Computed values

compound	symmetry	system	theory	result
CoNiZr	Imma	-	r2SCAN meta-GGA	largest atomic moment 1.41 μB; magnetisation 0.00 T; size of the spin polarisation at Fermi level 0.00 %; lead of parallel spins over the best other order -18 meV per magnetic atom
AgC16Si15	I-43m	-	r2SCAN meta-GGA	bulk modulus 216 GPa
double perovskite CaO6Sr2W	P2_1/c	-	HSE06 hybrid DFT	complexity factor of the electrons in HSE06 1.1; electron mass in HSE06, in the lightest direction 0.93 mₑ; electron mass in HSE06, in the heaviest direction 1.63 mₑ; least vertical distance from the electrons' band to the next, near its edge, in HSE06 0.05 eV; assured complexity factor of the electrons in HSE06 1; assured density-of-states mass of the electrons in HSE06 1.11 mₑ
Ca3Ni3Ga8	Immm	(010) surface, no spin	r2SCAN meta-GGA	surface energy 1.1 J/m²